Simulation summary

hexagonal NbInSe₂Te₂ (P6̄m2) / rev-vdW-DF2 / volume per atom: 25.5 A^3/atom
rhombohedral Mo₃Al (R3̄m) / DFT (PBEsol) / a: 8.797 Å / lattice parameter c: 2.704 Å / calculated density: 8.654 g/cm^3 / average distance from each atom to its closest neighbor: 2.695 Å [experiment: Mo3Al (Pm-3n): density 8.619 g/cm³ (X-ray)]
Ti3GeS4O (P-6m2), on the lattice of V3GeS4O / DFT (PBE) / average distance from each atom to its closest neighbor: 2.252 Å / ⟨d⟩ from the Ti site to its 5 NNs: 2.467 Å
tetragonal Ni₂LuGe₂ (I4/mmm) / PET-OMat-S (machine-learned potential) / enthalpy of formation: -0.64 eV/atom